Computed values

formula, case, theory, remark, result
amorphous SiO2 containing 1.4 free OH per nm², "ligand transfer O* + PCl3 → O-PCl2* + Cl*, which hands Cl to a top Si atom (originally bonded to 4 O), 1.45 nm² slab cell", transition-state theory on ωB97M-V//r2SCAN+rVV10, "not checked against measurements; one patch of a glass that a learned potential made; the site is in a strained three-membered ring; the surface is metastable, as it has a lower form", "log10 r (r in s⁻¹ per free site) from the gas phase at 1 Torr, 150 °C -12.8; log10 r (r in s⁻¹ per free site) from the gas phase at 1 Torr, 250 °C -10.2; log10 r (r in s⁻¹ per free site) from the gas phase at 1 Torr, 350 °C -8.5; log10 k_ads→TS (s⁻¹) at 150 °C, adsorbed state as reactant -7.2; log10 k_ads→TS (s⁻¹) at 250 °C, adsorbed state as reactant -3.6; log10 k_ads→TS (s⁻¹) at 350 °C, adsorbed state as reactant -1.2"
F/Si(100)-(2×1) with F-Si-Si-F dimers, "etch step (*O)(*Si)(*SiF)SiF + HF(g) → (*O)(*SiF)SiF2 + *SiH (HF breaking the Si-Si back bond; O inserted in one of its back bonds), A_cell = 1.18 nm²", transition-state theory on HSE06-D3(BJ)//r2SCAN+rVV10 with a ωB97M-V cluster correction, r2SCAN+rVV10 missed its lab check on barriers, log₁₀ of the barrier-crossing rate (s⁻¹ per free site) from the gas phase at 25 °C and 1 Torr -17.9; log₁₀ of the barrier-crossing rate (s⁻¹ per free site) from the gas phase at 250 °C and 1 Torr -8.9; log₁₀ of the barrier-crossing rate (s⁻¹ per free site) from the gas phase at 600 °C and 1 Torr -4.0; log10 of the elementary-step rate constant in s⁻¹ from the adsorbed state at T = 25 °C -14.7; log10 of the elementary-step rate constant in s⁻¹ from the adsorbed state at T = 250 °C -3.2; log10 of the elementary-step rate constant in s⁻¹ from the adsorbed state at T = 600 °C 2.9
(100)-(2×1) Si0.5Ge0.5 with one F on each dimer atom, "etch step F2(g) → F (on a further Ge and a further Si) + F (on the site's own Si), with the surface's Ge-Si parted (the first reaction of F2 near the Si-Ge dimer bond of (*Ge)2(*GeF)SiF), four-coordinate germanium site, initial bond distances 1.74 Å to fluorine and 2.40, 2.41 and 2.46 Å to silicon, 1.22 nm² cell", transition-state theory on rev-vdW-DF2//r2SCAN+rVV10, r2SCAN+rVV10 missed its lab check on barriers; another bond may react more easily; one random arrangement of the alloy; the saddle may be that of another motion, "log10 r (r in s⁻¹ per free site) from the gas phase at 1 Torr, 25 °C 4.3; log10 r (r in s⁻¹ per free site) from the gas phase at 1 Torr, 250 °C 4.0; log10 r (r in s⁻¹ per free site) from the gas phase at 1 Torr, 600 °C 4.0"